{"compound": "gas-phase reaction Ru(C2H5)Cp(CO)2 + SiF(OH)(OSiH3)2 → Ru(OSiF(OSiH3)2)Cp(CO)2 + C2H6", "system": "second reactant: a molecular model of a silanol beside a fluoride; surface modeled: silica", "method": "ωB97X-D3(BJ)", "reacting Ru-C bond length in reactant 1 [Å]": 2.13, "Ru–C Mayer bond order in the first reactant (reacting bond)": 0.91, "Ru Hirshfeld charge (first reactant) [e]": 0.33, "H–O interatomic distance for the bond undergoing reaction in the second reactant [Å]": 0.96, "Mayer bond order (MBO) of the reactive H–O bond in the second reactant": 0.93}